Simulation summary

## Mg2CoZn2Hg (C2/m, no. 12)
HSE results
remark: without LO-TO splitting
ω_max(Γ): 281 1/cm

## SnI2 (tin diiodide) (P3m1, no. 156)
r²SCAN+rVV10 results
remark: without LO-TO splitting
ω_max(Γ): 152 1/cm

## Ti4NiAu (P4/mmm)
r²SCAN results
remark: without LO-TO splitting
ω_max(Γ): 318 1/cm

## Pt3Pd (I4/mmm), +3% biaxial strain in the (001) plane
GGA-PBEsol results
remark: without LO-TO splitting
ω_max(Γ): 204 1/cm